DFT results

## CdZrN2 (space group I41/amd)
HSE06 results
calculated band-gap energy: 1.51 eV

## Cu₄Ru₂NiAl₉ (space group #99)
r²SCAN results
C33: 169.4 GPa
C44: 81.55 GPa
Hill-averaged Poisson ratio: 0.364
longitudinal sound speed in the polycrystalline material: 5.893 km/s
aggregate shear-wave velocity VS: 2.727 km/s
θD from the mean sound velocity: 386.8 K